With linear response in PBEsol, we obtain for HfPd5 (Cmmm) a λ_e-ph of 0.10.
With linear response in PBEsol, we obtain for ScTc2 (#227) a λ_e-ph of 1.12.
With linear response in PBEsol, we obtain for L12 Cu3Au (Pm-3m) a λ_e-ph of 0.14. As measured, Cu3Au (Pm-3m) has an electron–phonon coupling constant of 0.13 (ordered, 4.2 K, ordered (annealed) alloy, point-contact lambda derived from spectra, point-contact spectroscopy).
Calculations on CdPtSb (#216) with linear response in PBEsol yield a λ_e-ph of 0.40.
Calculations on LaORhSb (#129) with linear response in PBEsol yield a λ_e-ph of 0.36.
With linear response in PBEsol, we obtain for C3Nb2Ta (#194) a λ_e-ph of 0.77.
With linear response in PBEsol, we obtain for Ac2Cu (I4/mmm) a λ_e-ph of 1.08.
With linear response in PBEsol, we obtain for cubic Laves phase lanthanum dialuminide a λ_e-ph of 0.63.
Calculations on L12 In3Th with linear response in PBEsol yield a λ_e-ph of 0.30.
Calculations on ScTc4Zr (#216) with linear response in r2SCAN yield a λ_e-ph of 1.70.
Calculations on L10 PtZn (#123) with linear response in PBEsol yield a λ_e-ph of 0.15.
With linear response in PBEsol, we obtain for AlRe2Si2 (#139) a λ_e-ph of 0.46.
With linear response in r2SCAN, we obtain for COsTc2 (#187) a λ_e-ph of 0.40.
Calculations on half-Heusler HfRuSb with linear response in PBEsol yield a λ_e-ph of 0.60.
With linear response in r2SCAN, we obtain for DyPd2Ga3 (P6/mmm) a λ_e-ph of 0.59.
Calculations on NaPdH2 (P4/mmm) with linear response in PBEsol yield a λ_e-ph of 0.29.
With linear response in PBEsol, we obtain for BaGeSi (#156) a λ_e-ph of 0.28.
With linear response in PBEsol, we obtain for Ti2MoGeC2 (P63/mmc) a λ_e-ph of 0.63.
With linear response in PBEsol, we obtain for Ca3Rh4Sn4 (I-43m) a λ_e-ph of 0.32.
With linear response in PBEsol, we obtain for HfTcTi (#107) a λ_e-ph of 0.95.
With linear response in PBEsol, we obtain for Al2Li (#139) a λ_e-ph of 0.45.
Calculations on Hf2Ni (#140) with linear response in PBEsol yield a λ_e-ph of 0.60.
Calculations on LiSe4Ta2 (#164) with linear response in PBEsol yield a λ_e-ph of 0.63.
Calculations on SrAl2H2 (P-3m1) with linear response in PBEsol yield a λ_e-ph of 0.08.
With linear response in r2SCAN, we obtain for Ca2LiSi2 (#127) a λ_e-ph of 0.21.
Calculations on HfReTc (#74) with linear response in PBEsol yield a λ_e-ph of 1.25.
With linear response in PBEsol, we obtain for TiReSi (P-62m) a λ_e-ph of 0.23.
Calculations on As2KPt2Y (#194) with linear response in PBEsol yield a λ_e-ph of 1.03.
With linear response in PBEsol, we obtain for InPb2Te3 (#164) a λ_e-ph of 0.98.
With linear response in PBEsol, we obtain for Ba3Bi4Li4 (#71) a λ_e-ph of 0.20.
With linear response in PBEsol, we obtain for C15 Os2Th a λ_e-ph of 0.79.
With linear response in PBEsol, we obtain for MgRa2 (#139) a λ_e-ph of 0.34.